Computed values

[SCAN] MgPt3Ag2 (P-3m1) (remark: doubtful: it includes the strain energy of another functional's geometry): formation energy = -0.21 eV per atom
[MACE-MPA-0 (machine-learned potential)] ZrSi2O6 (C2/m, monoclinic): formation energy = -3.02 eV per atom